Within r2SCAN+rVV10//rev-vdW-DF2, the surface reaction Al(CH3)2Cl* + TiCl4* → Al(CH3)2Cl2* + TiCl3* on the Al-terminated γ-TiAl(110) surface (remark: the same calculation in rev-vdW-DF2 missed its lab check; the energy of spin polarization is rev-vdW-DF2's; only an estimate, as no saddle converged; the slab's lower magnetic state isn't used) is found to have an activation energy relative to the separately adsorbed reactants of 1.14 eV.
Within RPBE at r2SCAN's lattice, the O_i-H_i complex in 4H-silicon carbide (#186) (4H, q = -1, Cs symmetry) (remark: the structure may be metastable in r2SCAN) is found to have a smallest bond length r(H–Si) at the defect centre of 1.520 Å and a bond length r(O–C) in the defect centre of 1.416 Å.